Hf2SeTe3 (P3m1) by PBE+D3(BJ) => unit-cell parameter a 3.792 Å, unit-cell edge length c 13.43 Å